First-principles data

- orthorhombic Ta₂Ti₃Zr₃N₂ (space group #69): rev-vdW-DF2 mean density of states in a window of roughly ±0.2 eV centred on EF 0.764 states/eV per atom
- TiVN2 (space group R-3m): TM mean density of states in a window of roughly ±0.2 eV centred on EF 0.571 states/eV per atom
- tetragonal GeTa₄C₄Sn (space group #82): MGGAC mean density of states in a window of roughly ±0.2 eV centred on EF 0.504 states/eV per atom
- orthorhombic Zn₂La (space group #74), +1.5% biaxial strain in the (010) plane: DFT (PBEsol) mean density of states in a window of roughly ±0.2 eV centred on EF 0.823 states/eV per atom, strain energy Es 1.668 meV/atom, mean in-plane stress (negative in compression) 1.195 GPa